First-principles data

chlorine at the Σ3 (112)[11̄0] symmetric tilt grain boundary in fcc copper, one solute atom per 0.63 nm² | PBEsol (remark: the same calculation in r2SCAN missed its lab check) | energy change on moving the solute from a substitutional site in bulk Cu to the most stable segregation site: -0.52 eV